fluorinated wurtzite ZnO(10$\bar{1}$0) (F coverage 11.9 nm⁻²), surface Zn atom (bonded to 2 F and O, and to Cl of the adsorbate; 1.3 Å below the adsorbate-free surface's top heavy atom) beside reacted BCl3 (split into BCl2 (on O) and Cl (on Zn)), areal coverage of 0.75 per square nanometer by PBEsol ΔSCF on r2SCAN+rVV10 geometries (remark: its lab check passed, but had no case like this; the surface is metastable, as it has a lower form; other products may be lower) → core-level Zn 2p3/2 binding-energy shift (relative to the substrate's own line) 0.58 eV
bare zinc-blende ZnS(110), surface Zn atom (bonded to 3 S, and to N of the adsorbate; level with the adsorbate-free surface's top heavy atom) beside intact adsorbed SiMe3(NMe2), areal coverage of 0.82 per square nanometer by r2SCAN ΔSCF on r2SCAN+rVV10 geometries (remark: its lab check passed, but had no case like this) → core-level Zn 2p3/2 binding-energy shift (relative to the substrate's own line) -0.24 eV, initial-state part of the Zn 2p3/2 shift (relative to the substrate's own line) -0.51 eV, final-state (screening) part of the Zn 2p3/2 shift (relative to the substrate's own line) 0.27 eV